Calculated properties

| Crystal | Symmetry | System | Theory | Result | observed |
|---|---|---|---|---|---|
| Fe₂CoRh | Fm-3m | - | r2SCAN | density 9.08 g/cm³; energy above competing phases 33 meV/atom; cohesive energy 5.06 eV/atom; states at Fermi level 0.62 per eV per atom | - |
| CoNi₄ | I4/m | - | r2SCAN | density 9.27 g/cm³; energy above competing phases 18 meV/atom; cohesive energy 4.64 eV/atom; states at Fermi level 1.16 per eV per atom | - |
| KI | Pm-3m | - | r²SCAN+rVV10 | density 3.62 g/cm³; energy above competing phases 41 meV/atom; cohesive energy 2.84 eV/atom | KI (Fm-3m): cohesive energy 527 kJ/mol (heats of formation); KI (cubic, Fm-3m): density 3.128 g/cm³ (single crystal, 300 K) |
| BiInS₂ | P6₃/mmc | - | optB86b-vdW | density 6.18 g/cm³; energy above competing phases 64 meV/atom; states at Fermi level 0.01 per eV per atom | - |
| Ti₄NbN₅ | R-3m | - | r2SCAN | density 6.05 g/cm³; energy above competing phases 42 meV/atom; cohesive energy 6.69 eV/atom; states at Fermi level 0.41 per eV per atom | - |
| LaMg₂N₂ | P-3m1 | - | r2SCAN | density 5.02 g/cm³; energy above competing phases 149 meV/atom; cohesive energy 4.31 eV/atom; states at Fermi level 0.26 per eV per atom | - |
| LiZnInWO₆ | R3 | nonmagnetic calculation | r²SCAN+U | density 7.10 g/cm³ | - |
| CsRbKSb | F-43m | - | r²SCAN+rVV10 | density 3.85 g/cm³; energy above competing phases 2 meV/atom; cohesive energy 1.91 eV/atom | - |
| MgHf₂Os | Fm-3m | - | r2SCAN | density 12.85 g/cm³; energy above competing phases 106 meV/atom; cohesive energy 5.92 eV/atom; states at Fermi level 0.42 per eV per atom | - |
| CaVP₄O₁₂ | C2/c | - | r²SCAN+U | density 2.85 g/cm³; energy above competing phases 10 meV/atom | - |
| Sc₂CN | R-3m | - | r2SCAN | density 3.98 g/cm³; energy above competing phases 204 meV/atom; cohesive energy 6.30 eV/atom; states at Fermi level 0.42 per eV per atom | - |
| Cu₂CdGeSe₂S₂ | C2 | - | r2SCAN | density 5.19 g/cm³; energy above competing phases 12 meV/atom; cohesive energy 3.43 eV/atom | - |
| In₂GeAs | P-4m2 | - | r2SCAN | density 5.46 g/cm³; energy above competing phases 127 meV/atom; cohesive energy 2.96 eV/atom; states at Fermi level 0.29 per eV per atom | - |
| W₂MoB₃ | Cmcm | - | r²SCAN+D4 | density 13.39 g/cm³; energy above competing phases 11 meV/atom; states at Fermi level 0.41 per eV per atom | - |
| BeSiAs2 | Pmc21 | - | r2SCAN | density 4.10 g/cm³; energy above competing phases 16 meV/atom; cohesive energy 3.82 eV/atom | - |
| AlSeBr | P6₃mc | - | r²SCAN+rVV10 | density 3.79 g/cm³; energy above competing phases -13 meV/atom; cohesive energy 3.76 eV/atom | AlSeBr (monoclinic, P21/m): density 2.98 g/cm³ |
| BeGeTeO₆ | P4₂nm | - | r2SCAN | density 6.02 g/cm³; energy above competing phases 85 meV/atom; cohesive energy 4.62 eV/atom | - |
| Sc2VC2N | P63/mmc | - | r2SCAN | density 4.55 g/cm³; energy above competing phases 27 meV/atom; cohesive energy 6.59 eV/atom; states at Fermi level 0.36 per eV per atom | - |
| SnMoO₄ | P2₁3 | - | r2SCAN | density 4.71 g/cm³; energy above competing phases 98 meV/atom; cohesive energy 5.27 eV/atom | - |
| SrGe5(P2Se6)3 | Pc | - | r²SCAN+rVV10 | density 4.46 g/cm³; energy above competing phases 50 meV/atom; cohesive energy 3.39 eV/atom | - |
| TaV3O10 | Pc | - | r²SCAN+U | density 5.47 g/cm³; energy above competing phases 67 meV/atom | - |
| antiperovskite Rb₃AuO | Pm-3m | - | r2SCAN | density 4.66 g/cm³; energy above competing phases 20 meV/atom; cohesive energy 2.45 eV/atom | - |
| Co₂Pt₃O₈ | P4₃32 | - | r2SCAN | density 9.10 g/cm³; energy above competing phases 155 meV/atom; cohesive energy 4.53 eV/atom | - |
| V4O7 | P-1 | - | r²SCAN+U | density 4.71 g/cm³; energy above competing phases 2 meV/atom | - |
| InBr₃ | Fddd | - | r2SCAN | density 4.52 g/cm³; energy above competing phases -179 meV/atom; cohesive energy 2.62 eV/atom | InBr3 (C2/m): density 4.75 g/cm³, cohesive energy 2.59 eV per atom (heats of formation) |
| Hg₃S₂O₇ | P1 | - | rev-vdW-DF2 | density 5.92 g/cm³; energy above competing phases 45 meV/atom | - |
| W3O6(P2O7) | P-62m | - | r²SCAN+rVV10 | density 5.41 g/cm³; energy above competing phases 38 meV/atom; cohesive energy 6.16 eV/atom; states at Fermi level 0.14 per eV per atom | - |
| K₃InSb₂ | Ibam | - | r²SCAN+rVV10 | density 3.38 g/cm³; energy above competing phases -9 meV/atom; cohesive energy 2.40 eV/atom | - |
| MgCdZnAs₂ | P3m1 | - | r²SCAN+rVV10 | density 5.42 g/cm³; energy above competing phases 24 meV/atom; cohesive energy 2.56 eV/atom | - |
| Ti3WC4 | P63/mmc | - | r2SCAN | density 7.70 g/cm³; energy above competing phases 3 meV/atom; cohesive energy 7.36 eV/atom; states at Fermi level 0.06 per eV per atom | - |
| Be2SiS4 | Pmn21 | - | r2SCAN | density 2.39 g/cm³; cohesive energy 4.42 eV/atom | - |
| PbCoGeO4 | P21 | - | r²SCAN+U | density 6.30 g/cm³; energy above competing phases 15 meV/atom | - |